| compound | symmetry | system | theory | remark | result |
|---|---|---|---|---|---|
| Ni$_{2}$ScP$_{2}$(100) | I4/mmm | t$_{film}$ = 3.7 Å | DFT (r2SCAN) | - | ⟨d$_{NN}$⟩ 2.257 Å; film thickness (nucleus to nucleus) 2.202 Å; minimum atomic pair distance r$_{min}$ 2.171 Å |
| YbB6 | Pm-3m | (110) surface, 11.6 Å film | DFT (r2SCAN) | - | γ$_{surf}$ 3.30 J/m2 |
| PtW | Amm2 | substitutional Ir impurity at the Pt site (Ir$_\text{Pt}$) (next to 4 Pt and 8 W), 1 out of 18 | MACE-MPA-0 (machine-learned potential) | - | substitutional energy 0.01 eV |
| Zn$_{6}$Ag$_{3}$Au$_{2}$(100) | C2/m | t$_{film}$ = 6.2 Å | DFT (LDA) | doubtful: it includes the strain energy of another functional's geometry | γ$_{surf}$ 0.96 J/m2 |
| MoZr$_{2}$HfC$_{4}$ | R3m | - | DFT-PBEsol | - | elastic modulus C$_{33}$ 488.7 GPa; elastic modulus C$_{44}$ 208.3 GPa; Poisson's ratio ν$_{H}$ in the Hill approximation 0.216; polycrystalline longitudinal sound velocity 7.667 km/s; v$_{t}$ (polycrystal) 4.614 km/s; Debye temperature from elastic wave velocities 666.1 K |
| Mg2Ga | P-62m | - | DFT-PBEsol | - | electronic density of states near the Fermi level (within about 0.2 eV) 0.378 states/eV per atom |
| ordered ScHf$_{1.5}$Zr$_{1.5}$N$_{4}$ | Fmmm | - | DFT-PBEsol | - | formation energy -2.04 eV atom⁻¹ |
| SnMoTi | I4/mmm | neutral Sn vacancy (V$_\text{Sn}$), 30-atom simulation cell | LAK | - | electronic density of states near the Fermi level (within about 0.4 eV) 0.719 states/eV per atom |
| NbTiO$_{4}$ | Cm | neutral O vacancy (V$_\text{O}$) (site 7 of 9), 36-atom host supercell, chemical potentials taken from the elemental phases | r2SCAN+rVV10 | doubtful: it includes the strain energy of another functional's geometry | energy of formation 6.29 eV |
| Sn$_{2}$Sc$_{6}$N(111) | Fm$\bar{3}$m | t$_{film}$ = 15.4 Å | DFT (r2SCAN) | - | ⟨d$_{NN}$⟩ 2.413 Å; film thickness (nucleus to nucleus) 13.01 Å; minimum atomic pair distance r$_{min}$ 2.193 Å |
| Ga$_{5}$N$_{2}$As$_{2}$Sb | R3m | - | MACE-MPA-0 (machine-learned potential) | - | polycrystalline shear modulus in the Voigt-Reuss-Hill approximation 20.28 GPa; Hill Young's modulus E$_{H}$ 55.48 GPa; elastic modulus C$_{11}$ 88.22 GPa; elastic modulus C$_{12}$ 51.76 GPa; elastic modulus C$_{13}$ 58.72 GPa; elastic modulus C$_{33}$ 129.8 GPa |
| ordered Mg$_{0.5}$Zn$_{0.5}$S(001) | Pnma | t$_{film}$ = 13.7 Å | hybrid DFT (HSE06) | - | theoretical E$_{gap}$ 3.31 eV |
| AlYGe | I4/mmm | substitutional Hf impurity at the Y site (Hf$_\text{Y}$), 1 out of 10 | DFT (LDA) | - | electronic density of states near the Fermi level (within about 0.4 eV) 0.441 states/eV per atom |
| MnCd$_{4}$Se$_{4}$Te | I$\bar{4}$ | substitutional P impurity at the Te site (P$_\text{Te}$), 1 out of 4 | DFT (r2SCAN) | - | total magnetization of the cell 19 Bohr magnetons; largest on-site spin moment 4.389 Bohr magnetons |
| Cs2SnPbBr6 | P4/m | - | DFT-PBEsol | - | enthalpy of mixing ΔH$_{mix}$ from the P4/mbm end members CsPbBr$_{3}$ and CsSnBr$_{3}$ 1.436 meV atom⁻¹ |
| ZnCu3O4 | Pm-3m | - | RPA@r2SCAN | doubtful: it includes the strain energy of another functional's geometry | formation energy -0.80 eV atom⁻¹ |
| Zr6RuTe2 | P31m | S substituting for Te, 1 in 6 | hybrid DFT (HSE06) | - | electronic density of states near the Fermi level (within about 0.4 eV) 0.537 states/eV per atom |
| Mg2PdBi | P4/mmm | Zn substituting for Mg, 1 in 16 | DFT-PBEsol | - | substitutional energy 0.55 eV |
| YHBrI | P6$_{3}$mc | substitutional Se impurity at the Br site (Se$_\text{Br}$), 1 out of 8 | DFT (LDA) | doubtful | total magnetization of the cell 0.489 Bohr magnetons; largest on-site spin moment 0.090 Bohr magnetons |
| ordered Ba$_{0.5}$Sr$_{0.5}$La$_{4}$Mg | I4/mmm | - | SevenNet-l3i5 (machine-learned potential) | - | polycrystalline shear modulus in the Voigt-Reuss-Hill approximation 5.89 GPa; Hill Young's modulus E$_{H}$ 16.37 GPa; highest zone-center phonon frequency of the computed cell 157.3 cm^-1; enthalpy of mixing ΔH$_{mix}$ from the P4/mmm end members SrLa$_{4}$Mg and BaLa$_{4}$Mg -1.997 meV atom⁻¹; Poisson's ratio ν$_{H}$ in the Hill approximation 0.390; polycrystalline longitudinal sound velocity 2.526 km/s |
| Ru2CoNi2Al3 | R3m | neutral Ru-on-Al antisite (site 2 of 3), 32-atom cell, from the pure elements | hybrid DFT (HSE06) | doubtful: it includes the strain energy of another functional's geometry | energy of formation 2.63 eV |
| Cs2TeOF4 | Cmcm | Sb substituting for Te, 1 in 4 | r2SCAN+D3(BJ)-ATM | - | total magnetization of the cell 1 Bohr magnetons; largest on-site spin moment 0.123 Bohr magnetons |
| MoTa$_{3}$S$_{7}$Se | R3m | neutral Mo self-interstitial (Mo$_\text{i}$), 36-atom simulation cell | HSE06+D3(BJ) | doubtful: the cells may differ in a second way, such as a distortion that only some of them made, so their differences needn't come from the stated change | electronic density of states near the Fermi level (within about 0.4 eV) 0.451 states/eV per atom |
| CaPt2Ga2 | P4/nmm | neutral Pt-on-Ca antisite, 30-atom cell | r2SCAN+SOC | - | electronic density of states near the Fermi level (within about 0.4 eV) 0.377 states/eV per atom |
| VMo$_{2}$O$_{6}$ | P4$_{2}$/mnm | neutral Mo-on-vanadium antisite (Mo$_\text{V}$), 36-atom host supercell, chemical potentials taken from the elemental phases | DFT (LDA) | doubtful: it includes the strain energy of another functional's geometry | energy of formation 1.65 eV |
| AlNiLaMg | - | (110) surface slab, roughly 8 angstroms thick, using the ordered phase's crystallographic axes, outermost aluminum atoms replaced by thallium | DFT (r2SCAN) | - | E$_{vac}$ − E$_{F}$ 4.02 eV |
| half-Heusler NiTiGe | - | - | PBEsol+DMFT | - | largest lasting magnetic moment of any d shell in the paramagnetic regime 0.020 Bohr magnetons; largest unscreened (instantaneous) d-shell local moment 1.606 Bohr magnetons |
| AgPtF$_{6}$ | R$\bar{3}$ | substitutional Cl impurity at the F site (Cl$_\text{F}$), 1 out of 24 | MVS | - | electronic density of states near the Fermi level (within about 0.4 eV) 0.683 states/eV per atom |
| NaKTeBr$_{6}$ | P312 | - | DFT-PBEsol | - | bulk modulus B 9 GPa |
| ZrNi4Cu | F-43m | Fe substituting for Ni, 1 in 16 | WC | - | electronic density of states near the Fermi level (within about 0.4 eV) 0.727 states/eV per atom; spin polarization around the Fermi energy -13.83 %; total magnetization of the cell 3.438 Bohr magnetons; largest on-site spin moment 2.256 Bohr magnetons |
| MgCd3Se2Te2 | Cmm2 | Sb substituting for Cd (site 1 of 2), 1 in 12 | PBEsol+SOC | doubtful: the moment doesn't fit the electron count, so bands are partly filled on this k-mesh | total magnetization of the cell 0.837 Bohr magnetons; largest on-site spin moment 0.191 Bohr magnetons; maximum absolute local orbital moment 0.025 Bohr magnetons |
| Ag$_{3}$MgCa$_{4}$Sr$_{4}$ | P1 | - | DFT-PBEsol | - | formation energy -0.15 eV atom⁻¹ |